a-HfO2 with F coverage of 6.7 nm⁻², surface Hf atom (bonded to 5 O and F, and to Cl of the adsorbate; 3.2 Å below the adsorbate-free surface's top heavy atom) beside reacted MoO2Cl2 (split into ClMoO2 (on Hf and O) and Cl (on Hf)), at a coverage of 0.84/nm² / PBEsol ΔSCF on r2SCAN+rVV10 geometries (remark: its lab check passed, but had no case like this; one small patch, and a learned potential made the glass; the surface is metastable, as it has a lower form; other products may be lower; less sure for a transition metal in a compound) / Hf 4f7/2 chemical shift referenced to the substrate's own Hf 4f7/2 line: 0.22 eV